Calculations on InO(OH) (Pmn21) with DFT-r2SCAN yield a binding energy of a hydrogen-like donor of 41.55 meV, an orbital radius of a hydrogen-like donor of 16.8 Å and a static permittivity that screens a point charge of 10.2.